Calculated properties

We ran HSE06 hybrid DFT on a Si dangling bond (Si₂Ge back-bonds) near the interface of SiO₂ with Si₀.₇₅Ge₀.₂₅(110) strained to the Si lattice (0.9 Å into the Si0.75Ge0.25 from interface 2) (remark: one site in one model; this method failed its lab check on Si and SiC) and found that its defect level above the Si₀.₇₅Ge₀.₂₅ VBM for a change of charge from 0 to -1 with atoms frozen in the initial-state geometry is 1.19 eV, its relaxation energy after the vertical transition from charge 0 to -1 is 0.29 eV, its defect level above the Si₀.₇₅Ge₀.₂₅ VBM for a change of charge from -1 to 0 with atoms frozen in the initial-state geometry is 0.49 eV, its relaxation energy after the vertical transition from charge -1 to 0 is 0.40 eV and its ΔQ (0/-1) is 2.9 amu^½ Å.

When a Si vacancy near the pseudomorphic Si₀.₇₅Ge₀.₂₅/Si(001) interface (4.8 Å into the Si from interface 1, at a site bonded to 4 Si) is calculated with HSE06 hybrid DFT (remark: one site in one model; one charge is only metastable; this method missed its lab check), the defect level above the Si₀.₇₅Ge₀.₂₅ VBM for a change of charge from +1 to 0 with atoms frozen in the initial-state geometry is 0.06 eV, the relaxation energy after the vertical transition from charge +1 to 0 is 0.16 eV and the ΔQ (+1/0) is 5.6 amu^½ Å.

We ran HSE06 hybrid DFT on an O vacancy near the HfO₂/SiO₂/Si₀.₇₅Ge₀.₂₅(001) interface (Si₀.₇₅Ge₀.₂₅ strained to Si) (2.2 Å into the amorphous SiO2 from interface 1, the upper (001) face of Si0.75Ge0.25 against SiO2, at a site bonded to 2 Si) (remark: one site in one model; one charge is only metastable; not converged with the cell's size; this method missed its lab check; includes rebonding) and found that its defect level above the Si₀.₇₅Ge₀.₂₅ VBM for a change of charge from +1 to 0 with atoms frozen in the initial-state geometry is 1.30 eV, its relaxation energy after the vertical transition from charge +1 to 0 is 2.42 eV and its ΔQ (+1/0) is 21.0 amu^½ Å.